At the r2SCAN+rVV10 level, Cs2Pb2S3 (space group P21/c) shows a heat of formation of -0.96 eV per atom. According to r2SCAN+U+rVV10, Cl<sub>8</sub>Co<sub>2</sub>Rb<sub>3</sub> (space group #166) has a largest spin magnetic moment in an atom-centered sphere of 2.71 μ_B. According to r2SCAN meta-GGA, As<sub>3</sub>La<sub>2</sub>Rh<sub>4</sub>Zn (space group #115) has an unscreened plasma energy of the conduction electrons of 3.04 eV, a smallest principal Drude plasma energy ħω_p of 1.88 eV, a lowest plasmon energy ħω_pl of 13.92 eV, a fraction of incident sunlight absorbed by an opaque specimen of 48 %, a daylight transmittance of a 10 nm film of 28 % and a width of the photon-energy range with hyperbolic dispersion of 0.00 eV. At the r2SCAN meta-GGA level, Al<sub>5</sub>CaPdRh (space group #44) shows a 400–700 nm absorption cross section per volume of a sphere in water in the small-particle limit of 21 μm²/μm³ and a 700–1350 nm absorption cross section per volume of a sphere in water in the small-particle limit of 4.7 μm²/μm³. According to r2SCAN meta-GGA, Rh<sub>2</sub>RuTa<sub>3</sub> (space group #123) has an average Bader volume per Ta atom of 13.7 Å3, an average Bader volume per Ru atom of 17.3 Å3 and an average Bader volume per Rh atom of 17.9 Å3. At the r2SCAN meta-GGA level, InS (space group R3m) shows a heat of formation of -0.61 eV per atom. In the lab, InS (Pnnm) shows a formation enthalpy of -138.1 kJ/mol (298.15 K). At the HSE06 hybrid DFT level, tetragonal SnHfBiO6 (space group P42nm) shows a computed VBM–CBM gap of 0.00 eV. At the r2SCAN+U level, CrF<sub>10</sub>Mn<sub>4</sub> (space group #166) shows an energy above hull (E<sub>hull</sub>) of 62 meV per atom and a mass density of 4.42 g/cm^3. According to r2SCAN+rVV10, HoNd<sub>2</sub>Rb<sub>3</sub>Te<sub>6</sub> (space group #12) has a minimum Ho–Te interatomic distance of 3.09 Å, a minimum Nd–Te interatomic distance of 3.18 Å and a minimum Rb–Te interatomic distance of 3.60 Å. According to r2SCAN+rVV10, Cs<sub>3</sub>Np<sub>2</sub>RbSe<sub>6</sub> (space group #12) has an electron DOS effective mass of 15 m0, a conduction band effective density of states N<sub>c</sub> at 300 K of 1.5e+21 cm^-3, an energy separation to the next conduction band of the same spin of 0.10 eV, an effective mass of a hole (m*<sub>h</sub>) of 1.9 m0, a hole density-of-states effective mass of 2.1 m0 and an effective density of states in the valence band at 300 K of 7.4e+19 cm^-3. At the HSE06 hybrid DFT level, S<sub>2</sub>Si (space group #5) shows a computed E<sub>g</sub>^dir of 3.92 eV and a bandgap calculated with spin–orbit coupling (SOC) of 3.70 eV. According to r2SCAN meta-GGA, YTiAs2 (space group R-3m) has a 400–700 nm absorption cross section per volume of a sphere in water in the small-particle limit of 12 μm²/μm³ and a 700–1350 nm absorption cross section per volume of a sphere in water in the small-particle limit of 8.5 μm²/μm³. According to r2SCAN meta-GGA, CGeTaV (space group #186) (remark: metallic, and in good metals electrons carry most of the heat) has a ratio of bulk to shear moduli (K/G) of 1.92, a speed of longitudinal sound waves of 5.88 km s⁻¹, a transverse elastic wave velocity v<sub>t</sub> of 3.26 km s⁻¹, an average sound speed v<sub>avg</sub> of 3.63 km s⁻¹, a Debye temperature (Θ<sub>D</sub>) of 460 K and a theoretical minimum κ<sub>L</sub> of 1.2 W/(m K). According to r2SCAN meta-GGA, Mn<sub>2</sub>Se<sub>4</sub>V (space group #12) has a modulus of rigidity (G) of 29.9 GPa, a Young's modulus of 78.1 GPa, a Poisson's ratio ν of 0.31, a mass density of 5.54 g/cm^3, a K of 67.6 GPa and a universal anisotropic index of 0.42. At the HSE06 hybrid DFT level, UHTeBr (space group R3m) shows a computed VBM–CBM gap of 0.83 eV. According to r2SCAN meta-GGA, Cu<sub>3</sub>Y<sub>5</sub> (space group #123) (remark: metallic, and in good metals electrons carry most of the heat) has a ratio of bulk to shear moduli (K/G) of 1.92, a speed of longitudinal sound waves of 4.27 km s⁻¹, a transverse elastic wave velocity v<sub>t</sub> of 2.37 km s⁻¹, an average sound speed v<sub>avg</sub> of 2.64 km s⁻¹, a Debye temperature (Θ<sub>D</sub>) of 272 K and a theoretical minimum κ<sub>L</sub> of 0.60 W/(m K). According to r2SCAN meta-GGA, Cd<sub>2</sub>CuF<sub>9</sub>K<sub>3</sub> (space group #12) has an energy separation to the next valence band of the same spin of 0.64 eV. According to r2SCAN meta-GGA, AlBBa<sub>2</sub>Pd<sub>6</sub> (space group #166) has a 400–700 nm absorption cross section per volume of a sphere in water in the small-particle limit of 18 μm²/μm³ and a 700–1350 nm absorption cross section per volume of a sphere in water in the small-particle limit of 6.9 μm²/μm³. According to r2SCAN+rVV10 shifted to the HSE06 gap, BaNb<sub>2</sub>O<sub>7</sub>Tl<sub>2</sub> (space group #12) has a refractive index in the long-wavelength limit of 2.32, a clamped-ion dielectric permittivity ε(∞) of 5.36, an index of refraction at 589 nm of 2.41, a birefringence Δn at long wavelengths of 0.163, a refractive-index anisotropy at 589 nm of 0.186 and a constringence of 20. According to r2SCAN+U, NaFePO4 (space group Pnma) has an electric field gradient (EFG) V<sub>zz</sub> at sodium nuclei of 1.54 ×10²¹ V/m², an EFG asymmetry parameter η at the Na site of 0.37, a magnitude of the Na quadrupole coupling constant of 3.88 MHz, a highest pure quadrupole resonance frequency of sodium of 1.98 MHz, an electric field gradient (EFG) V<sub>zz</sub> at iron nuclei of 17.4 ×10²¹ V/m² and an EFG asymmetry parameter η at the Fe site of 0.51. At the r2SCAN+rVV10 level, Al<sub>2</sub>SbSe<sub>4</sub> (space group #126) shows an electric field gradient (EFG) V<sub>zz</sub> at antimony nuclei of -35.5 ×10²¹ V/m², an EFG asymmetry parameter η at the Sb site of 0.00, a magnitude of the Sb quadrupole coupling constant of 466 MHz, a highest pure quadrupole resonance frequency of antimony of 140 MHz, an electric field gradient (EFG) V<sub>zz</sub> at selenium nuclei of -7.47 ×10²¹ V/m² and an EFG asymmetry parameter η at the Se site of 0.65. At the r2SCAN+rVV10 level, Cs<sub>2</sub>Te (space group #62) shows an elastic stiffness constant C<sub>11</sub> of 8.1 GPa, an elastic stiffness constant C<sub>12</sub> of 10.0 GPa, an elastic stiffness constant C<sub>13</sub> of 4.1 GPa, an elastic stiffness constant C<sub>22</sub> of 25.5 GPa, an elastic stiffness constant C<sub>23</sub> of 15.1 GPa and an elastic stiffness constant C<sub>33</sub> of 21.3 GPa. At the r2SCAN meta-GGA level, AuGa<sub>2</sub>GeSr (space group #44) shows a product of resistivity and electron mean free path along the least favourable axis of 23.4 ×10⁻¹⁶ Ω m². At the r2SCAN meta-GGA level, Cd<sub>2</sub>OSe (space group #62) shows an interband part of Im ε(ω) at a photon energy of 0.5 eV of 1.2, an interband part of Im ε(ω) at a photon energy of 0.75 eV of 1.1, an interband part of Im ε(ω) at a photon energy of 1 eV of 1.5, an interband part of Im ε(ω) at a photon energy of 1.25 eV of 1.7, an interband part of Im ε(ω) at a photon energy of 1.5 eV of 1.8 and an interband part of Im ε(ω) at a photon energy of 2 eV of 1.9. According to r2SCAN meta-GGA, Ge<sub>6</sub>La<sub>2</sub>Pt (space group #12) has a partial DOS of La 5d states at E<sub>F</sub> per eV and La atom of 0.44, a partial DOS of La 4f states at E<sub>F</sub> per eV and La atom of 0.046, a partial DOS of Pt 5d states at E<sub>F</sub> per eV and Pt atom of 0.19, a partial DOS of Ge 4s states at E<sub>F</sub> per eV and Ge atom of 0.016 and a partial DOS of Ge 4p states at E<sub>F</sub> per eV and Ge atom of 0.11. According to r2SCAN meta-GGA, OsTm<sub>3</sub> (space group #62) has an interband part of Im ε(ω) at a photon energy of 0.5 eV of 72, an interband part of Im ε(ω) at a photon energy of 0.75 eV of 50, an interband part of Im ε(ω) at a photon energy of 1 eV of 36, an interband part of Im ε(ω) at a photon energy of 1.25 eV of 25, an interband part of Im ε(ω) at a photon energy of 1.5 eV of 18 and an interband part of Im ε(ω) at a photon energy of 2 eV of 20. At the r2SCAN meta-GGA level, Co<sub>3</sub>Ir<sub>5</sub> (space group #15) (remark: metallic, and in good metals electrons carry most of the heat) shows a ratio of bulk to shear moduli (K/G) of 2.15, a speed of longitudinal sound waves of 5.16 km s⁻¹, a transverse elastic wave velocity v<sub>t</sub> of 2.76 km s⁻¹, an average sound speed v<sub>avg</sub> of 3.09 km s⁻¹, a Debye temperature (Θ<sub>D</sub>) of 389 K and a theoretical minimum κ<sub>L</sub> of 1.1 W/(m K). According to r2SCAN meta-GGA, HoPtSn (space group #189) has a Ho 5d orbital occupancy per atom of 2.1, a mean energy of the filled holmium 5d states measured from the Fermi level of -2.93 eV, a Pt 5d orbital occupancy per atom of 9.0, a mean energy of the filled platinum 5d states measured from the Fermi level of -3.81 eV, a Sn 5s orbital occupancy per atom of 1.3 and a mean energy of the filled tin 5s states measured from the Fermi level of -8.13 eV. At the r2SCAN meta-GGA level, As<sub>5</sub>Rh<sub>5</sub>Ta<sub>4</sub> (space group #82) shows an energy above hull (E<sub>hull</sub>) of 38 meV per atom, a cohesion energy of 5.83 eV per atom, a mass density of 10.36 g/cm^3 and a ΔH<sub>f</sub> (incl. SOC) of -0.584 eV per atom. At the r2SCAN meta-GGA level, NbVMo (space group I4mm) shows a Nb 4d orbital occupancy per atom of 4.3, a mean energy of the filled niobium 4d states measured from the Fermi level of -1.97 eV, a V 3d orbital occupancy per atom of 3.9, a mean energy of the filled vanadium 3d states measured from the Fermi level of -1.42 eV, a Mo 4d orbital occupancy per atom of 5.3 and a mean energy of the filled molybdenum 4d states measured from the Fermi level of -2.05 eV. At the r2SCAN meta-GGA level, MgGa6Al5 (space group C2/m) (remark: metallic, and in good metals electrons carry most of the heat) shows a ratio of bulk to shear moduli (K/G) of 4.70, a speed of longitudinal sound waves of 4.31 km s⁻¹, a transverse elastic wave velocity v<sub>t</sub> of 1.76 km s⁻¹, an average sound speed v<sub>avg</sub> of 1.99 km s⁻¹, a Debye temperature (Θ<sub>D</sub>) of 230 K and a theoretical minimum κ<sub>L</sub> of 0.66 W/(m K). At the r2SCAN meta-GGA level, CaO<sub>9</sub>Sr<sub>2</sub>Ti<sub>3</sub> (space group #42) shows an a-axis electron effective mass of 0.56 m0, an electron effective mass along c of 0.65 m0 and a b-axis electron effective mass of 3.4 m0.